Computed values

Calculations on the reaction O-[C3H9Si]* + Y(MeCp)3 → O-Y(MeCp)2* + [C3H9Si]MeCp (Y(MeCp)3 = tris(methylcyclopentadienyl)yttrium) at a full inhibitor layer of (dimethylamino)trimethylsilane (bound by SiMe3(NMe2) + H* → SiC3H9* + C2H7N; 2.5 per nm²) on amorphous HfO$_2$ with 6.7×10¹⁴ OH/cm² (lateral cell area 1.19 nm², under 10 Pa of gas) with transition-state theory on rev-vdW-DF2//r²SCAN+rVV10 (remark: not checked against measurements; from a constrained structure, not a true saddle; one patch of a glass that a learned potential made; with estimated vibrations) yield a log10 of the rate constant from the adsorbed state in s⁻¹ at 250 °C of -24.7.